Simulation summary

In3Al [P4/mmm, #123] by DFT-r2SCAN → interband ε2 (3 eV) 3.4, interband ε2 (5 eV) 0.74
BaIrAsF [P4/nmm, #129] by DFT-r2SCAN → electrons per atom (filled shells, As 4p) 3.7, band centre from the Fermi level (filled shells, As 4p) -4.72 eV, electrons per atom (filled shells, F 2p) 5.6, band centre from the Fermi level (filled shells, F 2p) -6.56 eV
BaRh2Si [Pmmn] by DFT-r2SCAN → volume 21.0 Å³ per atom
YOs4P12 [Im-3, #204] by DFT-r2SCAN → colour CIELAB (L*) 71, colour CIELAB (a*) 3, colour CIELAB (b*) 1, colour CIELAB (C*) 3
Y6C2SeS3 [C2/m, #12] by DFT-r2SCAN → width of hyperbolic range 0.00 eV, mean interband ε2 from 800 to 2500 nm 7.8
Ag3Sc2GeSe6 [C2/m, #12] by DFT-r2SCAN → interband ε2 (3 eV) 10, interband ε2 (5 eV) 9.5
Gd4BC2Br3 [P21/m, #11] by DFT-r2SCAN → resistivity times mean free path along worst axis 708 ×10⁻¹⁶ Ω m², spin polarisation of current 63 %
Na3SiO3(OH)·H2O [P21/c, #14] by DFT-HSE06 → theoretical least direct gap 5.78 eV, theoretical band gap with spin-orbit coupling 5.76 eV
RhZnGa4 [I4/mcm] by DFT-r2SCAN → permittivity at 633 nm (ε1) -4.4, permittivity at 633 nm (ε2) 16
C12H13NO3RuSi [P-1, #2] by r2SCAN+rVV10 → nearest neighbours (H–C) 1.08 Å, nearest neighbours (C–O) 1.15 Å, nearest neighbours (N–C) 1.34 Å, nearest neighbours (Si–C) 1.84 Å, nearest neighbours (Ru–C) 1.86 Å
MgMn2Te4 [Fd-3m, #227] by r2SCAN+rVV10 → theoretical band gap with spin-orbit coupling 0.00 eV
MnTiCl6 [P-31m, #162] by r2SCAN+U+rVV10 → net magnetic moment 0.00 μB per atom
LaWO4Br [C2/m, #12] by DFT-r2SCAN → mean Bader basin volume (La) 19.0 Å³, mean Bader basin volume (W) 11.7 Å³, mean Bader basin volume (O) 17.5 Å³, mean Bader basin volume (Br) 38.4 Å³
BaGa2I4 [C2/m, #12] by DFT-HSE06 → theoretical band gap 2.93 eV
Mg2TiRh2 [Cmmm] by DFT-r2SCAN → permittivity at 633 nm (ε1) -0.91, permittivity at 633 nm (ε2) 19
LiCu(SO4)(OH) [P21/m] by r2SCAN+U → quadrupole coupling size (Cu) 88.0 MHz, highest NQR line (Cu) 45.6 MHz, field gradient Vzz (H) 4.15 ×10²¹ V/m², field gradient's asymmetry (H) 0.01, quadrupole coupling size (H) 0.286 MHz, highest NQR line (H) 0.216 MHz